Simulation summary

O-deficient, Mg-doped monoclinic Hf0.5Zr0.5O2 (P21/c), 3.12% of cation sites holding Mg and 1.56% of O sites empty for charge neutrality, ε_xx = ε_yy = -1% referred to the polar phase's (001) plane, this phase's own lowest-energy orientation, one SQS realization, Zr16Hf15MgO63 by r²SCAN+rVV10 -> mean Born effective charge of Mg 2.26 e, mean Born effective charge of Hf 5.15 e, mean Born effective charge of Zr 5.23 e, mean Born effective charge of O -2.59 e
polar orthorhombic (Pca21) ZrO2 with Mg on 3.12% of the cation sites and compensating vacancies on 1.56% of the O sites, (001) film at -2% biaxial strain, one quasi-random Zr31MgO63 cell by r²SCAN+rVV10 -> mean Born effective charge of Mg 2.27 e, mean Born effective charge of Zr 5.35 e, mean Born effective charge of O -2.67 e
O-deficient, Mg-doped monoclinic HfO2 (P21/c), 3.12% of cation sites holding Mg and 1.56% of O sites empty for charge neutrality, ε_xx = ε_yy = +1% referred to the polar phase's (111) plane, this phase's own lowest-energy orientation, one SQS realization, Hf31MgO63 by r²SCAN+rVV10 -> mean Born effective charge of Mg 2.28 e, mean Born effective charge of Hf 5.13 e, mean Born effective charge of O -2.56 e